| Crystal | Case | Functional | Remark | Lu dopant segregation energy referenced to the mid-film position, negative for favorable segregation [eV per Lu] |
|---|---|---|---|---|
| free-standing (001) slab of monoclinic (P21/c) ZrO<sub>2</sub> with 6 cation layers | 2×1 cell, bare, 2 Lu and 1 V_O per 54 Å² cell with Lu substituted for Zr, dopants in the outermost cation layer | LDA on r²SCAN+rVV10 geometries | the same calculation in r2SCAN+rVV10 missed its lab check; the doped film is only metastable with the dopants in the middle | -0.462 |